{"formula": "amorphous InGaZnO4", "case": "O atom (bonded to 2 In, 1 Ga and 1 Zn; to 1 In, 1 Ga and 2 Zn without the defect; 2.80 Å from the defect) at interstitial H (charge +1; as a hydroxyl; nearest metals Zn at 2.4 Å, Zn at 2.5 Å, Zn at 2.6 Å, In at 2.7 Å and Zn at 2.9 Å)", "xc": "DFT-r2SCAN", "remark": "not checked against measurements; a learned potential made the glass; includes a lasting rearrangement of the glass; without the cell's charged background, about 0.2 eV higher per unit of positive charge; with the core hole its sign may differ", "initial-state O 1s binding-energy shift (relative to its element's mean in the defect-free film) [eV]": 0.47, "initial-state O 1s binding-energy shift (relative to the same atom without the defect) [eV]": 0.30}